First-principles data

| Crystal | Symmetry | Case | Theory | Nearest-neighbour Ta–C distance, charge state +1 [Å] | Δr(Ta) from the lattice site, q = +1 [Å] |
|---|---|---|---|---|---|
| 3C-SiC | F-43m | Ta on Si's site | DD-RSH-CAM | 2.01 | 0.01 |